DFT results

r²SCAN on r²SCAN+rVV10 geometries gives a free-standing (100) film of 6 cation layers cut from polar orthorhombic (Pca21) ZrO2 (polar axis c, 1×2 cell, bare, doped with 1 Sn for Zr per 51 Å² cell, dopants in the outermost cation layer) (remark: the same calculation in r2SCAN+rVV10 missed its lab check; the doped film is only metastable; the doped film is only metastable with the dopants in the middle) a segregation energy from the film's middle (negative if favorable) of -0.280 eV per Sn.